formula & symmetry & theory & result \\
\hline
InSbTe$_3$ & R3m, rhombohedral & rev-vdW-DF2 & volume per atom 32.0 A^3/atom \\
Hf$_2$ZrC$_2$ & C2/m, monoclinic & r²SCAN & crystal density 10.32 g cm⁻³; ΔE vs. competing phases -2 meV per atom; cohesive energy of the solid 7.64 eV atom⁻¹; electronic DOS g(E$_F$) 0.35 per eV per atom \\
L21 Cu$_2$HfAl(331) & - & r²SCAN & surface energy γ 2.01 J/m^2 \\
GdAu & Cmcm & r²SCAN & crystal density 12.02 g cm⁻³; ΔE vs. competing phases -80 meV per atom; cohesive energy of the solid 4.61 eV atom⁻¹; electronic DOS g(E$_F$) 0.62 per eV per atom \\
LaAgF$_4$ & P$\bar{6}$, hexagonal & r²SCAN & crystal density 6.12 g cm⁻³; ΔE vs. competing phases 17 meV per atom; cohesive energy of the solid 5.09 eV atom⁻¹ \\
MgHg$_2$Cd$_2$Te$_5$ & I$\bar{4}$m2, tetragonal & r2SCAN+rVV10 & formation energy E$_f$ of the most favorable swap defect between two different elements 0.02 eV \\
BeGa2S4 & I-42m & GGA-PBEsol & volume per atom 18.8 A^3/atom \\
Fe3CoB4 & Amm2 & r²SCAN & volume per atom 8.0 A^3/atom \\